SeS<sub>2</sub> (selenium disulfide) (space group C2) by PBE+D3(BJ) → average distance d<sub>avg</sub> from S to the 2 nearest atoms 2.168 Å
Se2S (space group C2) by PBE+D3(BJ) → average distance d<sub>avg</sub> from S to the 2 nearest atoms 2.274 Å
Ge<sub>6</sub>Se<sub>7</sub>S<sub>5</sub> (space group P1) by DFT-PBEsol → average distance d<sub>avg</sub> from S to the 2 nearest atoms 2.239 Å